formula & space group & method & result \\
\hline
Ba$_2$La$_2$Bi$_2$P & No. 139 & r²SCAN+rVV10 & EFG tensor eigenvalue V$_{zz}$ for P 4.17 ×10²¹ V/m²; asymmetry parameter η of the P EFG tensor 0.00 \\
Nb3Mn & Cmcm & r2SCAN & normalized volume derivative of the magnetic moment, (V/M)(dM/dV) 1.99; B 137 GPa \\